crystal; symmetry; method; remark; formation enthalpy [eV atom⁻¹]
CeOSe; No. 216; DFT (PBEsol); -; -1.85
lacunar spinel V4AlS8; No. 216; DFT (r2SCAN); doubtful: it includes the strain energy of another functional's geometry; -1.24
Ge2CO6; No. 21; DFT (PBEsol); doubtful: it includes the strain energy of another functional's geometry; -1.33
YScO3; No. 156; PBE+D3(BJ); -; -3.57